rev-vdW-DF2//r2SCAN+rVV10 run on MoCl5 on freestanding 1L-WS2, adsorbed without dissociation, 0.72/nm² (remark: not checked against measurements; the gap nearly closes, so it's sensitive to the cell and method) finished: adsorption energy, defined as E(adsorbate/surface) − E(surface) − E(free adsorbate) = -0.48 eV